According to r2SCAN meta-GGA, Ba5Ge2N6 (C2/c) has an elastic stiffness C46 of -8.3 GPa.

According to r2SCAN meta-GGA, Rh2SnSb (Pmc21) has a plasma frequency of 3.51 eV, an rms band velocity at the Fermi level of 7.20 ×10⁵ m/s, a product of resistivity and mean free path of 29.4 ×10⁻¹⁶ Ω m², an ω_p,min of 2.65 eV, a maximum plasma frequency of 4.69 eV and a product of resistivity and electron mean free path along the most favourable axis of 16.7 ×10⁻¹⁶ Ω m².

At the r2SCAN meta-GGA level, Hg3S2F2 (I213) shows a 5d orbital population per Hg atom (occupied states) of 9.9, an occupied Hg 5d band center relative to the valence band maximum of -5.13 eV, a 3p orbital population per S atom (occupied states) of 4.7, an occupied S 3p band center relative to the valence band maximum of -2.03 eV, a 2p orbital population per F atom (occupied states) of 5.8 and an occupied F 2p band center relative to the valence band maximum of -1.55 eV.

At the HSE06 hybrid DFT level, zinc-blende ZnPo shows a computed E_g of 0.54 eV.

At the r2SCAN+rVV10 level, DySb (Pm-3m) shows a C_abs/V of a small sphere in water (400–700 nm) of 12 μm²/μm³ and a C_abs/V of a small sphere in water (700–1350 nm) of 13 μm²/μm³.

At the r2SCAN+rVV10 shifted to the HSE06 gap level, AgAuC4S4O12F12 (C2/c) shows a computed optical absorption onset relative to E_g of 0.04 eV, an absorption threshold for vertical transitions at α = 10 μm⁻¹ of 3.91 eV, an absorption coefficient at 589 nm from direct transitions of 4.0 per μm and an ideal solar conversion efficiency of a 0.5 micron thick PV cell without phonon-assisted absorption of 10.8 %.

According to r2SCAN meta-GGA, Na2S2O7 (P-1) has a m_e* of 0.58 m_e.

At the r2SCAN meta-GGA level, ScHf5N6 (C2/m) shows a formation energy per atom of -1.97 eV atom⁻¹.

According to r2SCAN meta-GGA, La2FePd3As4 (P-4m2) has a Fermi-level density of states of 0.49 per eV per atom.

According to r2SCAN meta-GGA, Rh2UO6 (P42/mnm) has an n-type DOS effective mass of 25 m_e, a 300 K effective density of conduction-band states N_C of 3.1e+21 per cm³, a ΔE to next CB of 0.00 eV, a m_h of 1.9 m_e, a DOS effective mass m*_DOS (holes) of 4.5 m_e and a N_v at 300 K of 2.4e+20 per cm³.

According to r2SCAN meta-GGA, La3Zn4Si2 (C2/m) has a plasma frequency of 2.30 eV, an rms band velocity at the Fermi level of 2.71 ×10⁵ m/s, a product of resistivity and mean free path of 27.5 ×10⁻¹⁶ Ω m², an ω_p,min of 1.79 eV, a maximum plasma frequency of 2.70 eV and a product of resistivity and electron mean free path along the most favourable axis of 21.1 ×10⁻¹⁶ Ω m².

According to r2SCAN+U+rVV10, RbMn2Cl5 (Cmcm) has a formation energy per atom of -1.78 eV atom⁻¹.

According to r2SCAN+rVV10, AsPSe4 (C2/c) has a V/N of 29.5 A^3/atom.

At the r2SCAN meta-GGA level, CaY2Cu (P4/mmm) (remark: metallic, and in good metals electrons carry most of the heat) shows an electronic thermal conductivity κ_e at 300 K estimated using the Wiedemann-Franz law of 15 W m-1 K-1, a K/G of 1.86, a v_l of 4.23 km s⁻¹, a transverse sound velocity of 2.37 km s⁻¹, a mean sound velocity v_m of 2.64 km s⁻¹, a θ_D of 255 K and a κ_L,min of 0.53 W m-1 K-1.

At the r2SCAN meta-GGA level, PtAu2Sn3 (R-3c) shows an unscreened Drude plasma energy of 6.05 eV, a minimum unscreened ħω_p over polarizations of 5.90 eV, an energy of the lowest plasmon mode of 12.28 eV, a localized surface plasmon resonance quality factor −ε_1/ε_2 at 633 nm of 0.64, an α_s (opaque sample) of 28 % and a visible light transmittance of a 10 nm film of 18 %.

According to r2SCAN meta-GGA, BaSrY4O8 (Pmc21) has an electron effective mass along the a axis of 0.43 m_e, an electron m* (∥ b) of 1.3 m_e and an effective electron mass in the c direction of 1.3 m_e.